First-principles data

- hydroxylated monoclinic HfO2(001), with 7.6 bridging OH per nm², band of the bend of OH bonded to two Hf (the 3rd highest in wavenumber of 3 such; 3 modes per cell) at the reacting site before the step O-H* + HfCl4 → O-HfCl3* + HCl, 1.1 nm² cell: r2SCAN+rVV10 (remark: not checked against measurements; less sure, as it couples to atoms that were held) surface-normal component of the infrared intensity per cell 65 km/mol